Calculated properties

Ba2MgIn2P4 (C2/m) was studied in r2SCAN+rVV10, where its 5p-projected electron count per Ba site in the occupied bands equals 6.0, its VBM-referenced center of mass of the occupied Ba 5p partial DOS equals -13.76 eV, its 5s-projected electron count per In site in the occupied bands equals 1.0, its VBM-referenced center of mass of the occupied In 5s partial DOS equals -6.82 eV, its 5p-projected electron count per In site in the occupied bands equals 1.9 and its 3p-projected electron count per P site in the occupied bands equals 4.4. Within DFT (r2SCAN), alpha-BaHf(PO₄)₂ is found to have a 5p-projected electron count per Ba site in the occupied bands of 6.0, a VBM-referenced center of mass of the occupied Ba 5p partial DOS of -10.17 eV, a 5d-projected electron count per Hf site in the occupied bands of 1.7, a VBM-referenced center of mass of the occupied Hf 5d partial DOS of -4.01 eV, a 3p-projected electron count per P site in the occupied bands of 1.0 and a VBM-referenced center of mass of the occupied P 3p partial DOS of -4.77 eV. Al1 N2 V4 Zn1 (P6̄m2) was studied in DFT (r2SCAN), where its 3d-projected electron count per V site in the occupied bands equals 3.8, its occupied V 3d band center relative to the Fermi level equals -2.51 eV, its 3d-projected electron count per Zn site in the occupied bands equals 9.9, its occupied Zn 3d band center relative to the Fermi level equals -7.16 eV, its 3p-projected electron count per Al site in the occupied bands equals 2.3 and its occupied Al 3p band center relative to the Fermi level equals -3.68 eV. Within DFT (r2SCAN), Cu1 Pt12 Sn3 (P4/mmm) is found to have a 5p-projected electron count per Sn site in the occupied bands of 2.5 and an occupied Sn 5p band center relative to the Fermi level of -5.26 eV. Within DFT (r2SCAN), Mg1 Nd2 O6 Sn1 (P2₁/c) is found to have a 2p-projected electron count per O site in the occupied bands of 5.1 and a VBM-referenced center of mass of the occupied O 2p partial DOS of -1.48 eV. Within DFT (r2SCAN), Bi1 Ti3 (P2₁/m) is found to have a 3d-projected electron count per Ti site in the occupied bands of 3.0, an occupied Ti 3d band center relative to the Fermi level of -1.38 eV, a 6s-projected electron count per Bi site in the occupied bands of 1.6, an occupied Bi 6s band center relative to the Fermi level of -12.14 eV, a 6p-projected electron count per Bi site in the occupied bands of 3.8 and an occupied Bi 6p band center relative to the Fermi level of -4.04 eV. Within DFT (r2SCAN), O4 Pb1 Rb4 (P1̄) is found to have a 2p-projected electron count per O site in the occupied bands of 5.1 and a VBM-referenced center of mass of the occupied O 2p partial DOS of -0.66 eV. In1 P2 Rb1 Se6 (P1̄) was studied in r2SCAN+rVV10, where its 4p-projected electron count per Se site in the occupied bands equals 4.5 and its VBM-referenced center of mass of the occupied Se 4p partial DOS equals -2.21 eV.